First-principles data

| formula | space group | case | method | remark | result |
|---|---|---|---|---|---|
| MgHgZn2Se4 | I-42m | Zn-site Cu, 1 in 8 | r2SCAN+D4 | doubtful | total magnetic moment per cell 0.379 Bohr magnetons; maximum spin magnetic moment on a single atom 0.139 Bohr magnetons |
| NiSn2 | Fm-3m | neutral Sn-on-Ni antisite, 24-atom cell | r2SCAN+SOC | doubtful | electronic DOS in a window of about ±0.4 eV centered on the Fermi energy 0.443 states/eV per atom |